## diffusion of the interstitial H along the Σ3 (111)[1-10] symmetric tilt grain boundary in CsCl-type RuAl
DFT-r2SCAN results
remark: not checked against measurements
E_segr vs the same defect in bulk RuAl (<0 = bound): -0.04 eV